Computed values

Within PET-MAD-S 1.6 (machine-learned potential), trigonal LaY2Cd3 (space group No. 164) is found to have a shear sound speed (polycrystalline) of 1.848 km s⁻¹ and a θ_D from elastic constants of 204.6 K.